compound & symmetry & system & method & near-Fermi-level density of states (DOS, window half-width ≈ 0.4 eV) [states/eV per atom] \\
\hline
La2Ir4RhGe3 & C222 & Pt substituting for Ir (site 1 of 3), 1 in 12 & HSEsol & 0.430 \\
NiTiSc & P-62m & Hf substitutional on Ti, 1 in 9 & AM05 & 0.904 \\